Simulation summary

| Formula | Symmetry | Case | Method | Debye characteristic temperature from elastic data [K] | experiment |
|---|---|---|---|---|---|
| AlZnAsSe | R3m | - | DFT (r2SCAN) | 338.1 | - |
| CrH3 | Pm-3m | - | DFT (r2SCAN) | 1010 | - |
| BaMgLa2O5 | Immm | - | DFT (PBEsol) | 398.3 | - |
| cadmium manganite | Imma | - | DFT (PBEsol) | 418.3 | - |
| TaY₂P₃O | Immm | - | DFT (PBEsol) | 360.9 | - |
| TiW₅Ta | Fmm2 | - | DFT (PBEsol) | 342.1 | - |
| InAlPBi | P3m1 | - | DFT (r2SCAN) | 212.7 | - |
| chromium diarsenide | Pa-3 | - | PET-OMat-S (machine-learned potential) | 125.9 | - |
| niobium monoselenide | P6₃/mmc | at the lattice parameters of NbS | DFT (PBEsol) | 486.2 | - |
| MnZn3Te2Se2 | Cmm2 | on the lattice of MnNi3Te2Se2 | DFT (PBEsol) | 274.3 | - |
| Cs6O2ClBr | Cmmm | - | DFT (r2SCAN) | 125.5 | - |
| Al₄PdCo₂ | Imm2 | - | DFT (r2SCAN) | 432.5 | - |
| SrCa3Ir2Ag2N2 | Fmmm | - | hybrid DFT (HSE06) | 304.6 | - |
| ordered Li₃As₀.₅Sb₀.₅ | P-6m2 | - | DFT (r2SCAN) | 394.2 | - |
| As₂InSe₄Cl | C2/m | - | DFT (r2SCAN) | 196.2 | - |
| Pd₄NbTi | C2/m | - | DFT (PBEsol) | 345.6 | - |
| BiSbTe | Pnma | - | DFT (r2SCAN) | 141.6 | - |
| GaAlPSb | Pmc21 | on the lattice of GaAlAsSb | DFT (r2SCAN) | 347.1 | - |
| CuRbSe | P6₃/mmc | - | DFT (PBEsol) | 245.7 | - |
| monoclinic Nb₆C₅ | - | - | DFT (r2SCAN) | 674.6 | - |
| ordered In₀.₈Al₀.₂P₀.₄Sb₀.₆ | Imm2 | - | DFT (PBEsol) | 236.3 | - |
| ScYCs₂O₄ | P-3m1 | - | DFT (PBEsol) | 373.9 | - |
| ST12 silicon | - | - | DFT (r2SCAN) | 649.2 | Si (phase not stated): Debye temperature 645 K (listed as high-temperature value) |
| In₆PAs₅ | C222 | - | GFN1-xTB (tight binding) | 184.4 | - |